DFT results

When the (1-10) surface plane of In7IrSe20 in P1 is calculated with r2SCAN+rVV10, the surface energy is 0.16 J/m².
When the (10-12) surface of ThHg2 in P63/mmc is calculated with DFT (r2SCAN), the surface energy is 1.03 J/m².
We ran DFT (r2SCAN) on CuTaO3 in C2/m and found that its volume is 13.7 Å³ per atom.
We ran DFT (r2SCAN) on MgGa2GeN4 in Pmn2_1 (remark: no self-trapped carrier was found) and found that its hole self-trapping energy is 0.00 eV.
When the (021) surface plane of KTl2BSe3 in P2_1/m is calculated with r2SCAN+rVV10, the surface energy is 0.31 J/m².
We ran DFT (r2SCAN) on NaAg5In in I-4m2 and found that its bulk modulus is 72 GPa.
We ran hybrid DFT (HSE06) on Hf7TiO16 in P-1 and found that its calculated band gap is 4.67 eV.
When the (111) surface of PdIn in Pm-3m is calculated with DFT (r2SCAN), the work function is 4.43 eV.
We ran DFT (r2SCAN) on an isolated P impurity in V3SiC2 in P6_3/mmc and found that its heat of solution of P on C's site is 1.42 eV, its heat of solution of P on C's site at saturation is 2.35 eV and its change of volume by one atom of P on C's site is 11.9 Å³.
When Ni2SnSe3 in P-3m1 is calculated with r2SCAN+rVV10, the shear modulus is 35 GPa and the Young's modulus is 90 GPa.
When Ba3PdAs2 in Pnma is calculated with DFT (r2SCAN), the density is 5.77 g/cm³, the energy above competing phases is 2 meV/atom and the cohesive energy is 3.84 eV/atom.
When SrCaMgSi2O7 in P2_1 is calculated with DFT (r2SCAN), the volume is 13.3 Å³ per atom.
When the (211) surface of ScRh4In3 in Im-3m is calculated with DFT (r2SCAN), the surface energy is 1.64 J/m².
We ran hybrid DFT (HSE06) on Ag2Ga2Se3S in C2 and found that its calculated band gap is 1.65 eV.
We ran DFT (r2SCAN) on the (111) surface plane of Ce2Y2O7 in Fd-3m (remark: may be polar) and found that its surface energy is 0.86 J/m².
When the (0001) surface plane of Zr2Fe3Ge in P6_3/mmc is calculated with DFT (r2SCAN), the adsorption energy of F by r2SCAN is -2.49 eV.